Simulation summary

Formula; Space group; System; Theory; Remark; Result
gaseous ZnMe(SMe); -; name: (methanethiolato)(methyl)zinc; binary-encounter-Bethe (BEB) theory on Hartree-Fock orbitals with an ωB97M-V threshold; not checked against measurements; "total electron ionization cross section at 10 eV 0.308 Å²; total electron ionization cross section at 12 eV 1.12 Å²; total electron ionization cross section at 15 eV 2.61 Å²; total electron ionization cross section at 20 eV 5.43 Å²; total electron ionization cross section at 30 eV 9.19 Å²; total electron ionization cross section at 50 eV 12.1 Å²"
Si0.5Ge0.5(100)-(2×1), with one H on each dimer atom, after replacing 0.8 H per nm² by Br; -; 1.23 nm² cell; HSE06//r²SCAN+rVV10; "one random arrangement of the alloy; r2SCAN+rVV10 missed its lab check on level shifts"; vacuum potential energy step change from the unmodified surface, relative to the deep-slab potential 0.20 eV
hydroxylated α-cristobalite SiO₂(101) (single silanols, 4.9 OH/nm²); -; reaction O-H* + SiH2(NHtBu)2 → O-SiH(NHtBu)2* + H2 (first ligand exchange), 1.63 nm² cell; HSE06-D3(BJ)//r²SCAN+rVV10 with a ωB97M-V cluster correction; r2SCAN+rVV10 missed its lab check on barriers; "activation energy from the adsorbed state 1.61 eV; transition-state energy relative to the separated reactants 0.40 eV; E(TS) − E(adsorbed products) 2.60 eV; overall energy barrier including desorption (largest rise from any state to a subsequent one) 1.61 eV"
amorphous InGaZnO_x (In/Ga/Zn molar ratio 2/1/1); -; O atom (bonded to 1 In and 2 Ga at 1.86 to 2.19 Å) (the higher in coupling of 2 such), defect-free, quenched sample 6; HSE06 on r²SCAN geometries; "such values missed their lab check; a learned potential made the glass"; ¹⁷O quadrupole coupling constant (C_Q) 5.91 MHz
SiH₃CH₃* dissociation into CH₃* and SiH₃* on the Co/Si-terminated CoSi(100) surface; -; -; harmonic transition-state theory on optB88-vdW//rev-vdW-DF2; "the same calculation in rev-vdW-DF2 missed its lab check on barriers; it probably has a faster way to split"; "log10 k_fwd (s⁻¹) at 200 °C 3.9; log10 k_fwd (s⁻¹) at 300 °C 5.4; log10 k_fwd (s⁻¹) at 400 °C 6.5; log10 of the backward rate constant in site⁻¹ s⁻¹ at 300 °C and unit coverages 6.0; log10 of the reactive sticking probability at 300 °C -1.6"
gas-phase reaction HN(CH3)2 + cyclo[NHSiH2NHSiH2] → CH3N(CH3)SiH2NHSiH2NH2; -; "second reactant: a molecular model of a silazane ring of two Si; surface modeled: silicon nitride"; PW6B95-D3(BJ)//ωB97X-D3(BJ); "not checked against measurements; a structure keeps a stray imaginary mode"; enthalpy change from reactants to products at 298 K -86.6 kJ mol⁻¹
the gas-phase reaction TeH(OtBu) → TeH(OH) + Me2C=CH2; -; -; ωB97M-V//PBE0-D3(BJ) in PySCF; not checked against measurements; reaction enthalpy change, ΔH_rxn (298 K) 67.3 kJ mol⁻¹
MgAl₂; I4₁/amd, #141; -; r2SCAN; not checked against measurements; "combined area of the spin-up and spin-down Fermi surfaces 40.2 Å⁻²; ⟨v_F⟩ 12.3 ×10⁵ m/s; electronic density of states at the Fermi energy, N(E_F) 0.385 states/(eV atom)"
Ta (tantalum); Im3̄m, #229; neutral V_Ta; PBEsol on r²SCAN geometries; not checked against measurements; energy of formation 3.27 eV
clean ruthenium (0001) surface; -; "reaction [CHO2]* + Hf(NMe2)4 → NMe2* + [CHO2]Hf(NMe2)3* (Hf(NMe2)4 = tetrakis(dimethylamido)hafnium) at a full inhibitor layer of HCOOH (bound by HCOOH → CHO2* + ½ H2; 7.6 per nm²), less one molecule per cell,, 1.57 nm² cell"; optB88-vdW//r²SCAN+rVV10; "not checked against measurements; from a constrained structure, not a true saddle"; "transition-state energy relative to the separated reactants 0.52 eV; activation barrier from the adsorbed state 1.61 eV"
a-HfO₂, initial OH density 6.7 nm⁻², OH → Cl exchange 6.7 nm⁻²; -; reaction OH(surface) + HCl(g) → Cl(surface) + H2O(g), 1.20 nm² cell; rev-vdW-DF2//r²SCAN+rVV10; "not checked against measurements; a rebuilt layer, which a real surface needn't reach; one patch of a glass that a learned potential made"; "average reaction energy from zero to this coverage -0.07 eV; average reaction energy from 5.0 per nm² to this coverage 0.41 eV"
non-crystalline Si₃N₄ with 4.3 surface NH₂ and 4.3 surface NH per square nanometer; -; "reaction Ru(tmm)(CO)3 → Ru(tmm)(CO)2* + CO (Ru(tmm)(CO)3 = tricarbonyl(trimethylenemethane)ruthenium) at a full inhibitor layer of benzenethiol (bound by PhSH + NH2* → C6H5S* + NH3; 3.4 per nm²), less one molecule per cell,, 1.16 nm² cell"; ωB97M-V//r²SCAN+rVV10; "not checked against measurements; an unconfirmed saddle; its edge-sharing tetrahedra may be unusually reactive; one patch of a glass that a learned potential made; the slab has a lower form"; "transition-state energy relative to the separated reactants 1.70 eV; activation barrier from the adsorbed state 2.31 eV; change in transition-state energy due to the inhibitor (inhibited − uninhibited, most favorable site on each) 0.85 eV"
amorphous InGaZnO4 of low density (5.53 g/cm³); -; "O atom (bonded to 2 Ga and 1 Zn; 3.85 Å from the defect) at an O vacancy holding one H (charge +1; as H on metal; the missing O was bonded to 1 In, 1 Ga and 1 Zn; nearest metals Zn at 1.9 Å, In at 2.1 Å, Ga at 2.7 Å, Zn at 3.4 Å and Zn at 3.4 Å)"; HSE06 on r²SCAN geometries; "such values missed their lab check; a learned potential made the glass; includes a lasting rearrangement of the glass"; ¹⁷O quadrupole coupling constant (C_Q) 5.43 MHz
interstitial F at the Σ9 (221)[1-10] symmetric tilt grain boundary in CsCl-type RuAl; -; 1.25 solute atoms per nm²; PBEsol; not checked against measurements; minimum E_seg with respect to an equivalent bulk RuAl site (negative if bound) -2.63 eV
an isolated pair of neutral F and Pt atoms; -; lowest electronic state found, relative to the separate atoms; scalar-relativistic ωB97M-V; not checked against measurements; "interaction energy ΔE_int at 0.25 Å 6743.0 eV; interaction energy ΔE_int at 0.3 Å 4334.8 eV; interaction energy ΔE_int at 0.35 Å 2894.0 eV; interaction energy ΔE_int at 0.4 Å 2010.3 eV; interaction energy ΔE_int at 0.45 Å 1438.4 eV; interaction energy ΔE_int at 0.5 Å 1045.9 eV"
4H-SiC(0001), with one OH on each top Si atom; -; reaction O-H* + MoO2Cl2 → O-MoO2Cl* + HCl (first ligand exchange), 0.98 nm² cell; HSE06-D3(BJ)//r²SCAN+rVV10 with a ωB97M-V cluster correction; "r2SCAN+rVV10 missed its lab check on barriers; a higher saddle may lie on the way; on the hexagonally stacked one of this polytype's two terraces"; "activation energy from the adsorbed state 0.74 eV; transition-state energy relative to the separated reactants 0.24 eV; reverse activation barrier measured from the adsorbed final state 1.11 eV; overall energy barrier including desorption (largest rise from any state to a later one) 0.74 eV"